Simulation summary

Crystal  Symmetry  lab value  Method  Result
nickel oxide hydroxide  #15  NiO(OH) (β): density 4.62 g/cm³ (powder, X-ray diffraction)  r2SCAN+U  ρ 4.35 g/cc; energy above the convex hull of competing phases 86 meV per atom
B2O3  Cmcm  B2O3 (amorphous): density 1812 kg/m³ (298 K); B2O3 (phase not stated): cohesive energy 3145.7 kJ/mol (298 K, standard enthalpy of atomisation)  r2SCAN+rVV10  ρ 2.44 g/cc; crystal binding energy relative to isolated atoms 6.77 eV/atom
AgNbSe2  #186  -  r2SCAN+D4  ρ 7.27 g/cc; energy above the convex hull of competing phases 68 meV per atom
BrCuN  #164  -  r2SCAN+D3  ρ 4.09 g/cc; energy above the convex hull of competing phases -4 meV per atom
BaZnSi  I41md  -  GGA-PBE  ρ 4.77 g/cc; energy above the convex hull of competing phases 76 meV per atom; crystal binding energy relative to isolated atoms 2.83 eV/atom; total density of states (TDOS) at E_F 0.30 per eV per atom
ilmenite-type O3SbTl  -  -  r2SCAN+rVV10  ρ 7.21 g/cc; crystal binding energy relative to isolated atoms 4.17 eV/atom
AlCaCu2Se4  #121  -  GGA-PBE  ρ 4.42 g/cc; energy above the convex hull of competing phases 95 meV per atom; crystal binding energy relative to isolated atoms 3.62 eV/atom; total density of states (TDOS) at E_F 0.84 per eV per atom
lithium magnesium orthosilicate  #82  -  r²SCAN  ρ 2.64 g/cc; energy above the convex hull of competing phases 27 meV per atom; crystal binding energy relative to isolated atoms 5.40 eV/atom
Cu2P2Ti  #164  -  r²SCAN  ρ 5.52 g/cc; energy above the convex hull of competing phases -5 meV per atom; crystal binding energy relative to isolated atoms 4.45 eV/atom; total density of states (TDOS) at E_F 0.18 per eV per atom
AlBaBiS4  #14  -  r2SCAN+rVV10  ρ 4.59 g/cc; energy above the convex hull of competing phases 47 meV per atom; crystal binding energy relative to isolated atoms 4.34 eV/atom
Ba(OH)2·H2O  Pm  Ba(OH)2(H2O) (phase not stated): density 3.743 g/cm³ (powder, relative density)  r2SCAN+rVV10  ρ 3.83 g/cc
CuInMg  #62  -  r²SCAN  ρ 6.08 g/cc; energy above the convex hull of competing phases 25 meV per atom; crystal binding energy relative to isolated atoms 2.77 eV/atom; total density of states (TDOS) at E_F 0.31 per eV per atom
AsCl6  #12  -  r2SCAN+D4  ρ 2.31 g/cc; energy above the convex hull of competing phases 59 meV per atom
BeNTh  #63  -  r²SCAN  ρ 9.33 g/cc; energy above the convex hull of competing phases 22 meV per atom; total density of states (TDOS) at E_F 0.336 per eV per atom
LuSn2NbO6  R3m  -  r²SCAN  ρ 6.78 g/cc; energy above the convex hull of competing phases 158 meV per atom; crystal binding energy relative to isolated atoms 5.89 eV/atom
RbK2Au3As2  R-3m  -  r2SCAN+rVV10  ρ 6.89 g/cc; energy above the convex hull of competing phases -14 meV per atom; crystal binding energy relative to isolated atoms 3.09 eV/atom